DFT results

According to r2SCAN on r2SCAN+rVV10 geometries, a vacancy of O at the 180° domain wall on (100) in polar orthorhombic (Pca21) Hf0.5Zr0.5O2 (with the tetragonal pattern kept and the polar layers in register, cations ordered in planes that alternate along c, charge 0, defect at (0.25, 0.75, 0.25) of the non-polar parent's cell, 3-fold O site, one defect per 51 Å² of wall) (remark: not checked against measurements; the wall slides freely from some places; the fixed cell favours places midway through a step) has a defect–wall interaction energy, with attraction counted as positive of 0.133 eV.

According to PBEsol on r2SCAN+rVV10 geometries, paired Sc_Al and V_N at the 180° DW on (10-10) in wz-AlN (zigzag inversion domain boundary IDB*, charge state +1, defect at fractional coordinates (0.333, 0.667, 0) and (0.667, 0.333, 0) of the non-polar parent cell, one defect per 93 Å² of wall) (remark: not checked against measurements; uncorrected for its images' field, which can attract the wall) has a defect–wall interaction energy, with attraction counted as positive of 0.232 eV and a defect energy offset between the two domains, magnitude of 0.001 eV.

At the PBEsol on r2SCAN+rVV10 geometries level, Y_Hf–V_O pair at the 180° (010) DW in polar o-phase HfO2 (Pca2_1) (X2^- mode changes sign across the DW, polar layers unshifted (locally Pbca), q = +1, pair at (0, 0, 0) and (0.25, -0.25, -0.25) in the nonpolar reference cell, O_3c site, 1 pair/53 Å² of DW) (remark: not checked against measurements; the defect partly reverses its neighbours; the defect changes its form as the wall passes; a layer can be half reversed, so the wall's places are only nominal; uncorrected for its images' field, which can attract the wall) shows a defect–wall interaction energy, with attraction counted as positive of -0.053 eV.